Computed values

adsorbate-free TiN(100), gain peak (mostly the C-H stretch of CH3 bonded to Si) in the infrared difference spectrum (after less before, reacting groups only, field normal to the surface, 20 cm-1 line width) of the step SiMe3Cl → SiMe3* + Cl*, 1.2 nm² supercell; r²SCAN+rVV10 (remark: not checked against measurements; the product may have lower forms); infrared intensity per cell of a single line as high as the gain peak 5.6 km/mol
hydroxylated m-HfO2(-111) (2.3 terminal OH and 2.3 μ-OH per nm²), gain peak (mostly the O-H stretch of OH bonded to Hf) in the infrared difference spectrum (after less before, reacting groups only, field normal to the surface, 20 cm-1 line width) of the step O-H* + O-Hf(OH)3* → (O)2Hf(OH)2* + H2O (earlier: HfCl4 binds at O-H and loses Cl as HCl, then H2O replaces the grafted group's Cl with OH, releasing HCl (three times)), 1.3 nm² supercell; r²SCAN+rVV10 (remark: not checked against measurements; the product may have lower forms); infrared intensity per cell of a single line as high as the gain peak 87 km/mol
α-quartz SiO2(0001) slab with geminal silanols at 9.7 per nm², gain peak (mostly the O-H stretch of hydrogen-bonded OH bonded to Si; the lower in wavenumber of 2 such) in the infrared difference spectrum (after less before, reacting groups only, field normal to the surface, 20 cm-1 line width) of the step O-H* + SiMe3(NMe2) → O-SiMe3* + HNMe2, 1.4 nm² supercell; r²SCAN+rVV10 (remark: not checked against measurements; the product may have lower forms); infrared intensity per cell of a single line as high as the gain peak 6.6 km/mol
amorphous InGaZnO4 with 6.9 OH per nm², gain peak (mostly the O-H stretch of hydrogen-bonded OH bonded to two Zn) in the infrared difference spectrum (after less before, reacting groups only, field normal to the surface, 20 cm-1 line width) of the step O-HfCl3* + H2O → O-HfCl2(OH)* + HCl (earlier: HfCl4 binds at O-H and loses Cl as HCl), 1.2 nm² cell; r²SCAN+rVV10 (remark: not checked against measurements; one small patch, and a learned potential made the glass; other bonds also changed, which the equation doesn't show; the product may have lower forms); infrared intensity per cell of a single line as high as the gain peak 29 km/mol
4H-SiC(0001), with one OH on each top Si atom, gain peak (mostly the O-H stretch of hydrogen-bonded OH bonded to Si; the higher in wavenumber of 2 such) in the infrared difference spectrum (after less before, reacting groups only, field normal to the surface, 20 cm-1 line width) of the step O-H* + Hf(NMe2)4 → O-Hf(NMe2)3* + HNMe2, 1.0 nm² cell; r²SCAN+rVV10 (remark: not checked against measurements; an idealized termination; the product may have lower forms); infrared intensity per cell of a single line as high as the gain peak 170 km/mol
β-Si3N4(0001) functionalized with NH2 at 6.0/nm² and NH at 6.0/nm², gain peak (mostly the N-H stretch of weakly hydrogen-bonded NH bonded to two Si) in the infrared difference spectrum (after less before, reacting groups only, field normal to the surface, 20 cm-1 line width) of the step N-H* + HfCl4 → N-HfCl3* + HCl, 1.5 nm² supercell; r²SCAN+rVV10 (remark: not checked against measurements; the product may have lower forms); infrared intensity per cell of a single line as high as the gain peak 13 km/mol
Si(111), with one OH on each top Si atom, gain peak (mostly the O-H stretch of OH bonded to Si) in the infrared difference spectrum (after less before, reacting groups only, field normal to the surface, 20 cm-1 line width) of the step O-H* + SiMe3(NMe2) → O-SiMe3* + HNMe2, 1.2 nm² cell; r²SCAN+rVV10 (remark: not checked against measurements; an idealized termination; the product may have lower forms); infrared intensity per cell of a single line as high as the gain peak 39 km/mol